Task: estimate the PET-MAD-S 1.6 (machine-learned potential) result for Ba2Au6SiGe (P4mm).
Answer: formation energy from the elements -0.6 eV/atom

Task: estimate the DFT-HSE06 result for substitutional S on the O site (3-fold site) in CaH$_{2}$PbO$_{2}$Br$_{2}$ (Cm, No. 8) (sublattice concentration 1/8) (remark: doubtful: it relaxed to a cell whose proportions differ from the given one's by over 8%).
Answer: substitution energy E$_{sub}$ 2.8 eV

Q: What does DFT-PBEsol give for Cd$_{4}$At$_{7}$Cl (P1, No. 1)?
A: The directionally averaged hole effective mass (harmonic mean) is 0.422 m0 and the enthalpy of mixing ΔH$_{mix}$ from the I$\bar{4}$2d end members CdAt$_{2}$ and CdCl$_{2}$ is 4.54 meV per atom.

Task: estimate the DFT-r2SCAN result for substitutional Se on the Ag site (5-fold site) in Ag$_{6}$SiSO$_{8}$ (I4$_{1}$/amd, No. 141) (sublattice concentration 1/12).
Answer: total magnetic moment per cell 1 μ_B and highest spin magnetic moment among all atomic sites 0.255 μ_B

Q: What does DFT-PBEsol give for a (11$\bar{2}$0) slab of YHfN$_{2}$ (R$\bar{3}$m, No. 166) (thickness t = 4.9 Å)?
A: The work function Φ is 2.9 eV.

Task: estimate the DFT-r2SCAN result for BaCu$_{2}$Ga$_{5}$ (Immm, No. 71).
Answer: volume 19 Å3/atom

Q: What does DFT-r2SCAN give for TiMoN$_{2}$ (P6$_{3}$/mmc, No. 194)?
A: The DOS within ~0.4 eV of E$_{F}$ is 0.415 states/eV per atom.

Q: What does HSEsol give for a (010) slab of Sr$_{3}$Al$_{2}$Si$_{2}$ (Immm, No. 71) (thickness t = 11.9 Å) (remark: doubtful: it includes the strain energy of another functional's geometry)?
A: The surface energy is 0.9 J m-2.

Q: What does DFT-PBEsol give for a (110) slab of WCo$_{3}$Al$_{2}$ (P4/mmm, No. 123) (thickness t = 7.7 Å)?
A: The calculated E$_{gap}$ is 0.0 eV.

Q: What does HISS give for YbPtGe (Pnma, No. 62)?
A: The DOS within ~0.4 eV of E$_{F}$ is 0.397 states/eV per atom.

Q: What does mTASK give for a two-dimensional (2D) nanosheet of Bi$_{3}$Sb$_{3}$S$_{2}$Te$_{7}$ (P1, No. 1) (1L) (remark: doubtful)?
A: The conduction band minimum below the vacuum level is 3.6 eV.

Task: estimate the PBEsol+U result for DyFeSi (P4/nmm, No. 129) (remark: doubtful: the run may have ended in a false, metastable or unconverged electronic or spin state).
Answer: DOS within ~0.4 eV of E$_{F}$ 1.496 states/eV per atom, spin polarization P close to the Fermi level -40.37 % and highest spin magnetic moment among all atomic sites 4.300 μ_B